Formula, System, Method, Remark, Result
CH3CH2CH2* -> CH3CH2CH* + H* on γ-TiAl(110) with Al termination, -, r2SCAN+rVV10//rev-vdW-DF2, the same calculation in rev-vdW-DF2 missed its lab check; the slab's lower magnetic state isn't used, "intrinsic activation energy of the surface step, from the adsorbed reactant 0.67 eV"
amorphous InGaZnO4 generated with a cooling rate of 3 K/ps, "O atom (bonded to 2 Ga and 1 Zn; 3.20 Å from the defect) at an O vacancy (charge 0; the missing O was bonded to 1 Ga and 2 Zn; nearest metals Ga at 1.4 Å, Zn at 1.8 Å, Zn at 1.9 Å, Ga at 2.9 Å and Ga at 3.0 Å)", DFT-r2SCAN, "such values missed their lab check; a learned potential made the glass; the sign means little, as η is near 1", ¹⁷O C_Q 5.07 MHz; quadrupolar asymmetry parameter η_Q 0.92